DFT results

* (100) β-molybdenum digermanide surface, 4.9 Å film: GGA-PBEsol electron work function 4.7 eV
* Cs2CaZn2Se3S (Cm): r²SCAN Debye characteristic temperature from elastic data 212.5 K
* thortveitite-type indium pyrosilicate, vanadium on the In site, 1 in 6: HSE unit-cell parameter a 6.572 Å, lattice parameter b 8.585 Å, unit-cell edge length c 4.692 Å, average distance from the dopant site to its 6 nearest neighbors 2.042 Å, relative change in volume per atom -2.019 %
* Mg2Cd3STe4 (Cm), (010) surface, 9.0 Å film: HISS+SOC E_vac − E_VBM 6.2 eV
* MgYPd4Sn2 (R-3m), (11-20) surface, 9.2 Å film: GGA-PBEsol electron work function 3.9 eV
* Hf2NiAg3 (P4mm): PET-OMat-S (machine-learned potential) wavenumber of the lowest-lying optical phonon at the Brillouin zone centre (negative if imaginary) 69.13 cm⁻¹
* (11-20) KZnP surface (P63/mmc), 8.1 Å film: HSE EA 2.1 eV
* (10-10) Zr3FeAl3Si2 surface (P-62m), 5.7 Å film: HSE computed band gap Eg 0.0 eV
* Ru8GeSi7 (P4/mmm): rev-vdW-DF2 formation enthalpy -0.5 eV/atom
* Mo6Cr7 (R-3m): SevenNet-0 (machine-learned potential) B0 255 GPa
* CuAl6 (Fmmm): r²SCAN N(E) within ~0.4 eV of EF 0.324 states/eV per atom
* In4Ga3As4Sb3 (Cm), neutral As interstitial, 42-atom cell, from the pure elements: GGA-PBEsol (remark: doubtful: the cell, or its vacuum, may be too small for this result) formation energy E_f 1.8 eV
* CoNi8 (I4/mmm), Li on the Ni site (LiNi) (next to 1 Co and 11 Ni), 1 in 24: r²SCAN unit-cell parameter a 7.377 Å, unit-cell edge length c 3.488 Å, average distance from the dopant site to its 12 nearest neighbors 2.468 Å, relative change in volume per atom 0.019 %
* Cu6Zn5Ge (P2/m), neutral N interstitial (N_i), 24-atom cell, from the pure elements: MACE-MPA-0 (machine-learned potential) formation energy E_f 1.7 eV
* Sc6Ru4CuAu (I4/mmm): SevenNet-0 (machine-learned potential) formation enthalpy -0.6 eV/atom
* Fe4Co5 (I4/mmm): PET-OMat-S (machine-learned potential) single-crystal elastic constant C44 122.4 GPa, Poisson's ratio (Voigt–Reuss–Hill average) 0.296, isotropic aggregate VP 5.802 km/s, polycrystalline transverse sound velocity 3.121 km/s, Debye characteristic temperature from elastic data 461.1 K
* Sr2FeNiO6 (Fm-3m): GGA-PBEsol N(E) within ~0.4 eV of EF 0.564 states/eV per atom, maximum atom-resolved spin moment 2.465 μB
* Hf5C4N (C2/m), neutral O interstitial (O_i), 30-atom cell: HISS N(E) within ~0.4 eV of EF 0.114 states/eV per atom
* SnSe, Ga substituting for Sn in a sheet, 1 in 18: N12-SX (remark: doubtful) net μ_spin per cell 1 μB
* MgSiPAs, thin (010)-oriented layer, about 8 Å thick ({110} on the underlying tetragonal axes), with Bi for the outermost As: HSE12 EA 3.8 eV
* MgZn3O4 (Pmmm): SevenNet-0 (machine-learned potential) B0 171 GPa
* TaPt2, thin (001)-oriented layer, about 8 Å thick ({11-20} on the underlying hexagonal axes): r²SCAN electron work function 4.2 eV
* FePd2Cu, thin (100)-oriented layer, about 8 Å thick ({110} on the underlying tetragonal axes), with Ni for the outermost Cu: HSE electron work function 4.6 eV
* (100) Pt2AgGa2 surface (P4/mbm), 7.4 Å film: HSE N(E) within ~0.2 eV of EF 0.280 states/eV per atom